Relaxed structures from a DFT study of Ga on Nb's site at the 1/2⟨111⟩ 71° mixed dislocation in Nb (Im-3m)

They can include metastable forms and reference structures, such as a clean host or a free molecule. Learned potentials proposed many of the starting structures, and made any amorphous part.

The defect in the dipole's cell (GaNb413), relaxed in PBEsol with the first 225 atoms held:
414
Lattice="30.7444 0 -0.4724 1.2565 27.8429 0.4441 0 0 8.5031" pbc="T T T"
Nb 26.394 3.085 -0.128
Nb 18.149 3.307 -0.14
Nb 22.319 5.407 -0.131
Nb 30.457 5.461 -0.126
Nb 26.357 7.661 -0.135
Nb 18.396 7.866 -0.108
Nb 14.752 10.514 -0.018
Nb 10.872 8.431 0.123
Nb 10.966 13.136 0.099
Nb 14.827 15.341 0.065
Nb 7.105 10.689 0.186
Nb 3.557 7.941 0.307
Nb 3.998 3.44 0.402
Nb 8.165 5.905 0.442
Nb 8.289 1.437 0.559
Nb 16.674 1.158 0.729
Nb 12.51 3.631 0.707
Nb 20.915 3.177 0.809
Nb 29.146 3.159 0.826
Nb 25.023 5.361 0.81
Nb 16.885 5.607 0.83
Nb 29.027 7.71 0.813
Nb 21.031 7.76 0.818
Nb 17.26 10.335 0.872
Nb 13.279 8.176 0.956
Nb 13.538 13.018 1
Nb 9.66 15.501 1.049
Nb 13.57 17.788 1.04
Nb 9.613 20.188 1.047
Nb 13.65 22.444 1.043
Nb 9.574 24.763 1.041
Nb 5.377 26.858 0.972
Nb 9.675 10.825 1.059
Nb 13.706 26.983 1.07
Nb 6.088 8.137 1.176
Nb 2.453 5.571 1.292
Nb 2.664 1.147 1.396
Nb 6.842 3.615 1.421
Nb 11.069 1.441 1.576
Nb 19.48 0.996 1.702
Nb 15.344 3.463 1.724
Nb 11.181 5.919 1.677
Nb 23.657 3.092 1.754
Nb 27.733 5.382 1.756
Nb 19.61 5.498 1.765
Nb 23.688 7.681 1.753
Nb 15.797 7.991 1.822
Nb 19.812 10.186 1.781
Nb 12.248 10.722 1.935
Nb 16.075 12.85 1.887
Nb 8.502 8.416 1.996
Nb 8.373 13.119 2.012
Nb 12.254 15.465 1.982
Nb 16.162 17.668 1.966
Nb 8.328 17.838 1.99
Nb 12.283 20.17 1.993
Nb 16.358 22.355 1.983
Nb 8.236 22.465 1.99
Nb 12.312 24.758 1.993
Nb 16.486 26.857 2.045
Nb 8.168 26.983 1.956
Nb 4.601 10.456 2.142
Nb 0.938 7.81 2.226
Nb 1.182 3.284 2.259
Nb 5.244 5.707 2.257
Nb 5.489 1.309 2.388
Nb 9.678 3.696 2.482
Nb 13.861 1.32 2.578
Nb 26.394 3.085 2.706
Nb 18.149 3.307 2.694
Nb 22.319 5.407 2.704
Nb 30.457 5.461 2.708
Nb 14.103 5.736 2.703
Nb 26.357 7.661 2.7
Nb 18.396 7.866 2.727
Nb 14.752 10.515 2.816
Nb 10.966 13.136 2.933
Nb 14.827 15.341 2.9
Nb 10.952 17.855 2.938
Nb 14.94 20.092 2.929
Nb 10.946 22.489 2.937
Nb 6.821 24.687 2.921
Nb 15.053 24.675 2.938
Nb 10.939 27.037 2.932
Nb 10.872 8.432 2.958
Nb 7.105 10.689 3.02
Nb 3.557 7.941 3.141
Nb 3.998 3.44 3.236
Nb 8.165 5.905 3.276
Nb 8.289 1.437 3.393
Nb 12.509 3.631 3.541
Nb 16.674 1.158 3.563
Nb 20.915 3.177 3.643
Nb 25.023 5.361 3.644
Nb 29.027 7.71 3.647
Nb 29.146 3.159 3.66
Nb 16.885 5.607 3.665
Nb 21.031 7.76 3.652
Nb 17.26 10.335 3.706
Nb 13.28 8.177 3.79
Nb 13.538 13.018 3.834
Nb 5.377 26.858 3.806
Nb 9.676 10.825 3.894
Nb 9.66 15.501 3.884
Nb 13.57 17.788 3.875
Nb 9.613 20.188 3.881
Nb 13.65 22.444 3.878
Nb 9.574 24.763 3.875
Nb 13.706 26.983 3.904
Nb 6.088 8.137 4.011
Nb 2.453 5.571 4.126
Nb 2.664 1.147 4.23
Nb 6.842 3.615 4.256
Nb 11.069 1.441 4.411
Nb 19.48 0.996 4.537
Nb 11.181 5.919 4.512
Nb 23.656 3.092 4.588
Nb 15.344 3.463 4.558
Nb 27.733 5.382 4.591
Nb 19.61 5.498 4.599
Nb 23.688 7.681 4.587
Nb 19.812 10.186 4.616
Nb 15.797 7.991 4.657
Nb 16.075 12.85 4.722
Nb 8.502 8.416 4.83
Nb 12.248 10.722 4.769
Nb 8.373 13.119 4.846
Nb 12.254 15.465 4.816
Nb 16.162 17.668 4.8
Nb 8.328 17.838 4.824
Nb 12.283 20.17 4.828
Nb 16.358 22.355 4.817
Nb 8.236 22.465 4.825
Nb 12.312 24.758 4.828
Nb 8.168 26.983 4.79
Nb 16.486 26.857 4.879
Nb 4.601 10.456 4.977
Nb 1.182 3.284 5.094
Nb 5.244 5.707 5.091
Nb 0.938 7.81 5.06
Nb 5.489 1.309 5.222
Nb 9.678 3.696 5.316
Nb 13.861 1.319 5.412
Nb 26.393 3.085 5.54
Nb 18.149 3.307 5.528
Nb 22.319 5.407 5.538
Nb 30.457 5.461 5.543
Nb 14.103 5.736 5.537
Nb 26.357 7.661 5.534
Nb 18.396 7.866 5.561
Nb 14.752 10.514 5.65
Nb 14.827 15.341 5.734
Nb 10.872 8.432 5.792
Nb 10.966 13.136 5.768
Nb 10.952 17.856 5.772
Nb 14.94 20.092 5.763
Nb 10.947 22.489 5.772
Nb 6.821 24.687 5.755
Nb 15.053 24.675 5.772
Nb 10.939 27.037 5.767
Nb 7.105 10.689 5.855
Nb 3.557 7.941 5.976
Nb 3.998 3.44 6.071
Nb 8.165 5.905 6.11
Nb 8.289 1.437 6.228
Nb 16.674 1.158 6.397
Nb 12.51 3.63 6.376
Nb 20.914 3.177 6.478
Nb 29.146 3.159 6.495
Nb 25.023 5.361 6.478
Nb 16.885 5.607 6.499
Nb 29.027 7.71 6.481
Nb 21.031 7.76 6.487
Nb 17.26 10.335 6.54
Nb 13.28 8.177 6.625
Nb 5.377 26.858 6.64
Nb 9.676 10.825 6.728
Nb 13.538 13.018 6.668
Nb 9.66 15.502 6.718
Nb 13.57 17.788 6.709
Nb 9.613 20.188 6.715
Nb 13.65 22.444 6.712
Nb 9.574 24.763 6.71
Nb 13.706 26.983 6.739
Nb 6.088 8.137 6.845
Nb 2.453 5.571 6.96
Nb 2.664 1.147 7.064
Nb 6.842 3.615 7.09
Nb 11.069 1.441 7.245
Nb 11.181 5.919 7.346
Nb 19.48 0.996 7.371
Nb 23.656 3.092 7.422
Nb 15.344 3.463 7.393
Nb 27.733 5.382 7.425
Nb 19.61 5.498 7.433
Nb 23.687 7.681 7.422
Nb 19.812 10.186 7.45
Nb 15.797 7.991 7.491
Nb 12.248 10.722 7.603
Nb 16.075 12.85 7.556
Nb 16.162 17.668 7.634
Nb 8.168 26.983 7.624
Nb 8.502 8.416 7.665
Nb 8.373 13.119 7.68
Nb 12.254 15.465 7.651
Nb 8.328 17.838 7.658
Nb 12.283 20.17 7.662
Nb 16.358 22.355 7.652
Nb 8.236 22.465 7.659
Nb 12.312 24.758 7.662
Nb 16.486 26.857 7.713
Nb 4.601 10.456 7.811
Nb 1.182 3.284 7.928
Nb 5.244 5.707 7.926
Nb 0.938 7.81 7.894
Nb 5.489 1.31 8.056
Nb 13.861 1.32 8.246
Nb 9.678 3.696 8.15
Nb 14.103 5.736 8.371
Nb 10.952 17.855 8.606
Nb 14.94 20.092 8.598
Nb 10.947 22.489 8.606
Nb 6.821 24.687 8.589
Nb 15.053 24.675 8.607
Nb 10.939 27.037 8.601
Nb 22.267 0.868 -0.165
Nb 30.161 14.892 -0.196
Nb 30.586 0.981 -0.061
Nb 22.403 10.067 -0.127
Nb 30.251 10.11 -0.138
Nb 26.311 12.357 -0.137
Nb 18.604 12.677 -0.055
Nb 22.445 14.848 -0.083
Nb 18.725 17.52 0.04
Nb 19.067 22.244 0.081
Nb 3.262 12.768 0.237
Nb 23.43 24.23 0.182
Nb 19.287 26.699 0.179
Nb 27.678 26.386 0.341
Nb 27.74 21.86 0.419
Nb 28.875 17.171 0.722
Nb 25.21 19.473 0.705
Nb 25.031 0.805 0.809
Nb 25.018 10 0.808
Nb 28.899 12.425 0.795
Nb 21.148 12.518 0.848
Nb 24.993 14.708 0.822
Nb 21.248 17.35 0.927
Nb 17.377 15.183 0.968
Nb 17.573 19.981 1.022
Nb 21.827 22.118 1.025
Nb 5.513 22.389 1.044
Nb 1.214 24.391 0.99
Nb 5.803 12.965 1.116
Nb 5.722 17.735 1.055
Nb 1.716 19.898 1.11
Nb 17.811 24.549 1.05
Nb 1.966 15.07 1.162
Nb 26.281 24.128 1.246
Nb 22.103 26.538 1.157
Nb 2.08 10.261 1.253
Nb 30.467 26.516 1.355
Nb 30.707 22.119 1.514
Nb 31.379 17.383 1.62
Nb 27.592 14.754 1.729
Nb 27.547 19.424 1.731
Nb 27.798 0.854 1.786
Nb 27.641 10.015 1.757
Nb 23.719 12.395 1.768
Nb 23.762 17.166 1.796
Nb 19.907 15.008 1.862
Nb 20.181 19.857 1.918
Nb 4.505 15.265 2.047
Nb 4.285 20.033 2.004
Nb 24.729 21.933 2.018
Nb 20.607 24.397 2.011
Nb 4.039 24.563 1.967
Nb 0.723 12.576 2.182
Nb 24.902 26.403 2.153
Nb 29.112 24.202 2.316
Nb 30.173 14.873 2.644
Nb 29.9 19.68 2.638
Nb 22.266 0.867 2.669
Nb 22.403 10.067 2.707
Nb 30.252 10.109 2.696
Nb 26.314 12.356 2.698
Nb 26.314 17.052 2.694
Nb 30.587 0.985 2.772
Nb 18.603 12.677 2.779
Nb 22.441 14.847 2.752
Nb 22.712 19.694 2.774
Nb 2.55 26.694 2.823
Nb 18.724 17.521 2.873
Nb 6.946 20.137 2.937
Nb 19.074 22.241 2.912
Nb 2.767 22.278 2.945
Nb 7.069 15.427 2.954
Nb 3.156 17.573 2.986
Nb 23.442 24.226 3.013
Nb 19.288 26.699 3.012
Nb 3.264 12.766 3.072
Nb 27.682 26.39 3.177
Nb 27.76 21.908 3.279
Nb 25.029 0.806 3.644
Nb 25.02 10 3.645
Nb 28.898 12.422 3.63
Nb 25.007 14.729 3.644
Nb 28.858 17.166 3.571
Nb 25.137 19.443 3.558
Nb 21.148 12.518 3.685
Nb 17.378 15.182 3.804
Nb 21.245 17.346 3.758
Nb 1.212 24.391 3.82
Nb 5.722 17.736 3.891
Nb 1.681 19.895 3.942
Nb 17.576 19.982 3.853
Nb 21.844 22.126 3.858
Nb 5.512 22.386 3.879
Nb 17.813 24.548 3.885
Nb 5.804 12.965 3.951
Nb 1.968 15.071 3.993
Nb 22.104 26.537 3.993
Nb 2.08 10.258 4.087
Nb 26.285 24.137 4.08
Nb 30.474 26.524 4.194
Nb 30.698 22.106 4.35
Nb 31.367 17.385 4.463
Nb 27.799 0.856 4.621
Nb 27.643 10.015 4.59
Nb 23.721 12.398 4.6
Nb 27.605 14.75 4.575
Nb 23.748 17.161 4.645
Nb 19.909 15.012 4.696
Nb 27.436 19.451 4.663
Nb 20.195 19.858 4.764
Nb 4.291 20.035 4.841
Nb 20.605 24.402 4.841
Nb 4.033 24.562 4.799
Nb 4.504 15.264 4.882
Nb 24.749 21.941 4.854
Nb 0.725 12.574 5.017
Nb 24.905 26.406 4.99
Nb 29.113 24.209 5.151
Nb 22.266 0.869 5.505
Nb 22.404 10.069 5.542
Nb 30.253 10.108 5.532
Nb 26.312 12.359 5.534
Nb 30.177 14.858 5.462
Nb 26.289 17.058 5.535
Nb 29.872 19.681 5.49
Nb 30.587 0.985 5.608
Nb 18.604 12.677 5.614
Nb 22.446 14.848 5.584
Nb 22.704 19.698 5.616
Nb 18.726 17.52 5.708
Nb 19.075 22.245 5.746
Nb 2.549 26.694 5.658
Nb 7.07 15.428 5.789
Nb 3.152 17.578 5.815
Nb 6.945 20.138 5.77
Nb 2.771 22.271 5.775
Nb 23.434 24.238 5.842
Nb 19.288 26.701 5.846
Nb 3.263 12.767 5.908
Nb 27.684 26.394 6.014
Nb 27.73 21.878 6.132
Nb 28.875 17.162 6.399
Nb 25.14 19.506 6.439
Nb 25.031 0.805 6.48
Nb 25.02 9.999 6.478
Nb 28.9 12.423 6.465
Nb 21.15 12.518 6.517
Nb 25.013 14.743 6.486
Nb 17.377 15.183 6.637
Nb 21.242 17.349 6.598
Nb 5.721 17.735 6.723
Nb 17.577 19.981 6.686
Nb 21.816 22.127 6.691
Nb 5.514 22.388 6.71
Nb 1.209 24.388 6.655
Nb 17.812 24.55 6.719
Nb 5.802 12.966 6.785
Nb 1.965 15.07 6.831
Nb 1.677 19.898 6.77
Nb 22.103 26.542 6.825
Nb 2.08 10.259 6.922
Nb 26.278 24.125 6.898
Nb 30.468 26.518 7.029
Nb 30.717 22.11 7.183
Nb 31.382 17.389 7.293
Nb 27.642 10.015 7.425
Nb 23.718 12.396 7.432
Nb 27.594 14.746 7.403
Ga 27.54 19.354 7.449
Nb 27.798 0.854 7.456
Nb 19.908 15.009 7.53
Nb 23.751 17.173 7.472
Nb 20.175 19.863 7.596
Nb 4.034 24.56 7.633
Nb 4.505 15.264 7.716
Nb 4.301 20.037 7.666
Nb 24.655 21.981 7.691
Nb 20.605 24.4 7.677
Nb 24.904 26.404 7.822
Nb 0.724 12.573 7.854
Nb 29.096 24.179 7.988
Nb 29.961 19.705 8.302
Nb 26.302 17.051 8.363
Nb 22.729 19.696 8.454
Nb 2.549 26.693 8.492
Nb 7.069 15.428 8.624
Nb 3.16 17.573 8.648
Nb 6.947 20.137 8.607
Nb 2.78 22.278 8.609

The defect in the dipole's cell (GaNb413), relaxed in PBEsol with the first 219 atoms held:
414
Lattice="30.7444 0 -0.4724 1.2565 27.8429 0.4441 0 0 8.5031" pbc="T T T"
Nb 18.149 3.307 -0.14
Nb 22.319 5.407 -0.131
Nb 30.457 5.461 -0.126
Nb 26.357 7.661 -0.135
Nb 18.396 7.866 -0.108
Nb 22.403 10.064 -0.128
Nb 30.254 10.107 -0.138
Nb 18.601 12.674 -0.056
Nb 14.752 10.514 -0.018
Nb 10.872 8.431 0.123
Nb 10.966 13.136 0.099
Nb 14.827 15.341 0.065
Nb 7.105 10.689 0.186
Nb 3.557 7.941 0.307
Nb 3.998 3.44 0.402
Nb 8.165 5.905 0.442
Nb 8.289 1.437 0.559
Nb 16.674 1.158 0.729
Nb 12.51 3.631 0.707
Nb 16.885 5.607 0.83
Nb 29.027 7.71 0.813
Nb 21.031 7.76 0.818
Nb 25.02 9.994 0.808
Nb 21.147 12.513 0.847
Nb 17.26 10.335 0.872
Nb 13.279 8.176 0.956
Nb 13.538 13.018 1
Nb 17.373 15.18 0.97
Nb 9.66 15.501 1.049
Nb 13.57 17.788 1.04
Nb 9.613 20.188 1.047
Nb 13.65 22.444 1.043
Nb 9.574 24.763 1.041
Nb 9.675 10.825 1.059
Nb 5.803 12.966 1.114
Nb 13.706 26.983 1.07
Nb 6.088 8.137 1.176
Nb 2.453 5.571 1.292
Nb 2.082 10.26 1.252
Nb 6.842 3.615 1.421
Nb 11.069 1.441 1.576
Nb 15.344 3.463 1.724
Nb 11.181 5.919 1.677
Nb 19.61 5.498 1.765
Nb 23.688 7.681 1.753
Nb 15.797 7.991 1.822
Nb 27.645 10.01 1.756
Nb 19.812 10.186 1.781
Nb 12.248 10.722 1.935
Nb 16.075 12.85 1.887
Nb 8.502 8.416 1.996
Nb 8.373 13.119 2.012
Nb 12.254 15.465 1.982
Nb 16.162 17.668 1.966
Nb 8.328 17.838 1.99
Nb 12.283 20.17 1.993
Nb 16.358 22.355 1.983
Nb 12.312 24.758 1.993
Nb 16.486 26.857 2.045
Nb 8.168 26.983 1.956
Nb 4.601 10.456 2.142
Nb 0.938 7.81 2.226
Nb 5.244 5.707 2.257
Nb 5.489 1.309 2.388
Nb 9.678 3.696 2.482
Nb 13.861 1.32 2.578
Nb 18.149 3.307 2.694
Nb 22.319 5.407 2.704
Nb 30.457 5.461 2.708
Nb 14.103 5.736 2.703
Nb 26.357 7.661 2.7
Nb 18.396 7.866 2.727
Nb 22.403 10.064 2.706
Nb 30.254 10.107 2.697
Nb 14.752 10.515 2.816
Nb 18.601 12.674 2.778
Nb 10.966 13.136 2.933
Nb 14.827 15.341 2.9
Nb 10.952 17.855 2.938
Nb 14.94 20.092 2.929
Nb 10.946 22.489 2.937
Nb 15.053 24.675 2.938
Nb 10.939 27.037 2.932
Nb 10.872 8.432 2.958
Nb 7.105 10.689 3.02
Nb 7.068 15.429 2.952
Nb 3.557 7.941 3.141
Nb 3.998 3.44 3.236
Nb 8.165 5.905 3.276
Nb 8.289 1.437 3.393
Nb 12.509 3.631 3.541
Nb 16.674 1.158 3.563
Nb 29.027 7.71 3.647
Nb 25.02 9.994 3.643
Nb 16.885 5.607 3.665
Nb 21.031 7.76 3.652
Nb 17.26 10.335 3.706
Nb 21.147 12.513 3.681
Nb 13.28 8.177 3.79
Nb 13.538 13.018 3.834
Nb 17.373 15.18 3.804
Nb 9.676 10.825 3.894
Nb 5.803 12.967 3.948
Nb 9.66 15.501 3.884
Nb 13.57 17.788 3.875
Nb 9.613 20.188 3.881
Nb 13.65 22.444 3.878
Nb 9.574 24.763 3.875
Nb 13.706 26.983 3.904
Nb 6.088 8.137 4.011
Nb 2.453 5.571 4.126
Nb 2.081 10.26 4.086
Nb 6.842 3.615 4.256
Nb 11.069 1.441 4.411
Nb 11.181 5.919 4.512
Nb 15.344 3.463 4.558
Nb 19.61 5.498 4.599
Nb 23.688 7.681 4.587
Nb 27.644 10.01 4.591
Nb 19.812 10.186 4.616
Nb 15.797 7.991 4.657
Nb 16.075 12.85 4.722
Nb 8.502 8.416 4.83
Nb 12.248 10.722 4.769
Nb 8.373 13.119 4.846
Nb 12.254 15.465 4.816
Nb 16.162 17.668 4.8
Nb 8.328 17.838 4.824
Nb 12.283 20.17 4.828
Nb 16.358 22.355 4.817
Nb 12.312 24.758 4.828
Nb 8.168 26.983 4.79
Nb 16.486 26.857 4.879
Nb 4.601 10.456 4.977
Nb 5.244 5.707 5.091
Nb 0.938 7.81 5.06
Nb 5.489 1.309 5.222
Nb 9.678 3.696 5.316
Nb 13.861 1.319 5.412
Nb 18.149 3.307 5.528
Nb 22.319 5.407 5.538
Nb 30.457 5.461 5.543
Nb 14.103 5.736 5.537
Nb 26.357 7.661 5.534
Nb 22.403 10.064 5.54
Nb 30.254 10.107 5.531
Nb 18.396 7.866 5.561
Nb 18.601 12.674 5.613
Nb 14.752 10.514 5.65
Nb 14.827 15.341 5.734
Nb 10.872 8.432 5.792
Nb 10.966 13.136 5.768
Nb 7.069 15.429 5.786
Nb 10.952 17.856 5.772
Nb 14.94 20.092 5.763
Nb 10.947 22.489 5.772
Nb 15.053 24.675 5.772
Nb 10.939 27.037 5.767
Nb 7.105 10.689 5.855
Nb 3.557 7.941 5.976
Nb 3.998 3.44 6.071
Nb 8.165 5.905 6.11
Nb 8.289 1.437 6.228
Nb 16.674 1.158 6.397
Nb 12.51 3.63 6.376
Nb 16.885 5.607 6.499
Nb 29.027 7.71 6.481
Nb 21.031 7.76 6.487
Nb 25.02 9.994 6.477
Nb 17.26 10.335 6.54
Nb 21.147 12.513 6.516
Nb 13.28 8.177 6.625
Nb 17.373 15.18 6.638
Nb 9.676 10.825 6.728
Nb 13.538 13.018 6.668
Nb 9.66 15.502 6.718
Nb 13.57 17.788 6.709
Nb 9.613 20.188 6.715
Nb 13.65 22.444 6.712
Nb 9.574 24.763 6.71
Nb 13.706 26.983 6.739
Nb 6.088 8.137 6.845
Nb 5.803 12.967 6.783
Nb 2.082 10.26 6.921
Nb 2.453 5.571 6.96
Nb 6.842 3.615 7.09
Nb 11.069 1.441 7.245
Nb 11.181 5.919 7.346
Nb 15.344 3.463 7.393
Nb 19.61 5.498 7.433
Nb 23.687 7.681 7.422
Nb 27.644 10.01 7.425
Nb 19.812 10.186 7.45
Nb 15.797 7.991 7.491
Nb 12.248 10.722 7.603
Nb 16.075 12.85 7.556
Nb 16.162 17.668 7.634
Nb 8.168 26.983 7.624
Nb 8.502 8.416 7.665
Nb 8.373 13.119 7.68
Nb 12.254 15.465 7.651
Nb 8.328 17.838 7.658
Nb 12.283 20.17 7.662
Nb 16.358 22.355 7.652
Nb 12.312 24.758 7.662
Nb 16.486 26.857 7.713
Nb 4.601 10.456 7.811
Nb 5.244 5.707 7.926
Nb 0.938 7.81 7.894
Nb 5.489 1.31 8.056
Nb 13.861 1.32 8.246
Nb 9.678 3.696 8.15
Nb 14.103 5.736 8.371
Nb 7.068 15.429 8.62
Nb 10.952 17.855 8.606
Nb 14.94 20.092 8.598
Nb 10.947 22.489 8.606
Nb 15.053 24.675 8.607
Nb 10.939 27.037 8.601
Nb 22.263 0.864 -0.163
Nb 30.16 14.891 -0.205
Nb 30.591 0.993 -0.062
Nb 26.392 3.084 -0.132
Nb 26.318 12.354 -0.133
Nb 22.438 14.829 -0.083
Nb 18.714 17.519 0.046
Nb 19.082 22.247 0.086
Nb 3.26 12.768 0.233
Nb 23.476 24.204 0.202
Nb 19.297 26.694 0.182
Nb 27.68 26.401 0.341
Ga 27.96 22.003 0.401
Nb 28.853 17.211 0.733
Nb 25.028 0.808 0.809
Nb 20.914 3.177 0.81
Nb 29.144 3.159 0.822
Nb 25.023 5.359 0.808
Nb 28.904 12.427 0.793
Nb 25.012 14.713 0.823
Nb 25.075 19.365 0.813
Nb 21.218 17.337 0.937
Nb 17.575 19.988 1.023
Nb 21.864 22.114 1.045
Nb 5.513 22.384 1.031
Nb 1.222 24.399 0.965
Nb 5.376 26.858 0.967
Nb 5.718 17.735 1.051
Nb 1.678 19.892 1.074
Nb 17.82 24.546 1.053
Nb 1.956 15.074 1.151
Nb 22.114 26.526 1.165
Nb 26.294 24.132 1.259
Nb 30.469 26.52 1.342
Nb 2.662 1.147 1.393
Nb 30.757 22.102 1.489
Nb 31.361 17.384 1.599
Nb 19.484 0.994 1.701
Nb 27.598 14.749 1.737
Nb 27.464 19.572 1.712
Nb 27.793 0.857 1.781
Nb 23.654 3.091 1.752
Nb 27.733 5.381 1.755
Nb 23.723 12.384 1.767
Nb 23.726 17.112 1.826
Nb 19.898 15.005 1.861
Nb 20.174 19.862 1.934
Nb 4.041 24.561 1.948
Nb 4.5 15.268 2.041
Nb 4.291 20.03 1.99
Nb 8.236 22.466 1.989
Nb 20.63 24.387 2.023
Nb 24.75 21.913 2.067
Nb 0.722 12.576 2.177
Nb 24.893 26.417 2.171
Nb 1.18 3.283 2.258
Nb 29.111 24.199 2.27
Nb 30.161 14.889 2.631
Nb 29.902 19.657 2.605
Nb 22.267 0.862 2.676
Nb 26.39 3.082 2.701
Nb 26.317 12.35 2.701
Nb 26.304 17.039 2.697
Nb 30.584 0.981 2.762
Nb 22.438 14.829 2.751
Nb 22.691 19.679 2.812
Nb 2.553 26.694 2.812
Nb 18.714 17.52 2.88
Nb 6.946 20.136 2.931
Nb 19.081 22.247 2.919
Nb 2.788 22.266 2.922
Nb 6.82 24.686 2.916
Nb 3.149 17.576 2.97
Nb 23.48 24.211 3.029
Nb 19.297 26.695 3.018
Nb 3.26 12.771 3.067
Nb 27.674 26.386 3.164
Nb 27.831 21.94 3.263
Nb 25.029 0.809 3.647
Nb 20.913 3.176 3.643
Nb 25.023 5.361 3.642
Nb 28.904 12.425 3.63
Nb 28.847 17.179 3.564
Nb 25.103 19.395 3.622
Nb 29.144 3.157 3.655
Nb 25.011 14.707 3.659
Nb 21.221 17.339 3.773
Nb 1.207 24.386 3.789
Nb 5.375 26.856 3.802
Nb 5.72 17.735 3.885
Nb 1.682 19.891 3.911
Nb 17.573 19.988 3.857
Nb 21.862 22.115 3.883
Nb 5.513 22.384 3.869
Nb 17.819 24.547 3.886
Nb 1.959 15.07 3.986
Nb 22.11 26.526 4.003
Nb 26.301 24.125 4.09
Nb 2.662 1.145 4.225
Nb 30.475 26.531 4.178
Nb 30.726 22.115 4.313
Nb 31.365 17.379 4.44
Nb 19.483 0.994 4.538
Nb 27.79 0.861 4.611
Nb 23.654 3.093 4.588
Nb 27.732 5.382 4.588
Nb 23.723 12.384 4.602
Nb 27.603 14.75 4.572
Nb 27.458 19.484 4.592
Nb 19.899 15.004 4.696
Nb 23.727 17.116 4.657
Nb 20.175 19.864 4.769
Nb 4.289 20.027 4.826
Nb 8.237 22.466 4.822
Nb 4.04 24.56 4.783
Nb 4.501 15.266 4.876
Nb 24.819 21.914 4.892
Nb 20.627 24.387 4.856
Nb 0.724 12.575 5.013
Nb 24.9 26.405 4.994
Nb 1.182 3.282 5.09
Nb 29.13 24.221 5.116
Nb 29.885 19.712 5.41
Nb 22.264 0.863 5.512
Nb 26.392 3.085 5.536
Nb 26.318 12.352 5.537
Nb 30.165 14.886 5.47
Nb 26.297 17.038 5.532
Nb 30.586 0.987 5.598
Nb 22.437 14.831 5.587
Nb 22.695 19.678 5.64
Nb 2.56 26.692 5.642
Nb 18.714 17.519 5.715
Nb 3.147 17.578 5.804
Nb 6.945 20.137 5.766
Nb 19.081 22.248 5.754
Nb 2.776 22.269 5.751
Nb 6.822 24.687 5.751
Nb 3.262 12.767 5.902
Nb 23.48 24.207 5.872
Nb 19.298 26.693 5.851
Nb 27.676 26.406 6.009
Nb 27.861 21.984 6.105
Nb 28.853 17.21 6.41
Nb 25.029 0.809 6.479
Nb 20.916 3.174 6.478
Nb 29.144 3.16 6.491
Nb 25.022 5.36 6.477
Nb 28.906 12.426 6.463
Nb 25.014 14.714 6.493
Nb 25.096 19.401 6.474
Nb 21.219 17.339 6.605
Nb 1.226 24.406 6.635
Nb 5.376 26.858 6.634
Nb 5.717 17.734 6.719
Nb 1.671 19.894 6.748
Nb 17.573 19.988 6.69
Nb 21.858 22.114 6.714
Nb 5.514 22.385 6.702
Nb 17.819 24.545 6.722
Nb 1.959 15.074 6.817
Nb 22.117 26.525 6.836
Nb 26.314 24.142 6.931
Nb 30.498 26.558 7.001
Nb 2.664 1.148 7.061
Nb 30.742 22.14 7.139
Nb 31.365 17.384 7.273
Nb 19.484 0.993 7.37
Nb 23.657 3.09 7.422
Nb 27.732 5.381 7.422
Nb 23.724 12.386 7.435
Nb 27.602 14.757 7.412
Nb 27.439 19.549 7.429
Nb 27.798 0.869 7.45
Nb 19.898 15.004 7.53
Nb 23.725 17.115 7.49
Nb 20.174 19.862 7.604
Nb 4.043 24.561 7.618
Nb 4.5 15.266 7.711
Nb 4.292 20.033 7.659
Nb 24.759 21.913 7.731
Nb 8.236 22.465 7.657
Nb 20.63 24.388 7.691
Nb 0.723 12.577 7.847
Nb 24.917 26.386 7.838
Nb 1.181 3.284 7.924
Nb 29.158 24.289 7.941
Nb 29.891 19.731 8.26
Nb 26.308 17.065 8.366
Nb 22.695 19.678 8.471
Nb 2.56 26.698 8.483
Nb 3.146 17.581 8.636
Nb 6.945 20.136 8.601
Nb 2.77 22.271 8.587
Nb 6.822 24.688 8.586
